DFT results

| Crystal | System | Functional | Remark | Lower bound on log10 of the ratio of uptake rates, W(110) to Si<sub>3</sub>N<sub>4</sub>, at 350 °C | Upper bound of log_10(r_W(110)/r_Si<sub>3</sub>N<sub>4</sub>), r = uptake rate, at 350 °C |
|---|---|---|---|---|---|
| bare W(110) versus amorphous Si3N4 with 4.3 NH2 and 4.3 NH per nm² | initial uptake of HfCl4 after the inhibitor CF3COOH (100 Pa; a layer with a one-molecule gap in each cell wherever it stays), precursor at 10 Pa | transition-state theory on optB88-vdW//r2SCAN+rVV10 (no better than guessing on published processes) | r2SCAN+rVV10 missed its lab check on sticking probabilities; first steps on ideal surfaces, not a film's selectivity; one patch of a glass that a learned potential made; the limits are for a further step that takes 1 s or no time; the slab has a lower form; this approach missed its lab check on selectivity; uptake on Si3N4 may be too high; uptake on W(110) is rough | 0.4 | 3.8 |